First-principles data

monoclinic niobium pentoxide (Nb2O5) [No. 12], +2% uniaxial strain parallel to [001] / r2SCAN / d_max from Nb to its first coordination shell: 2.135 angstrom
NbW4Mo [C2/m], -1.5% uniaxial strain along [010] / r2SCAN / d_max from Nb to its first coordination shell: 2.787 angstrom / strain averaged over the two transverse directions: 0.486 %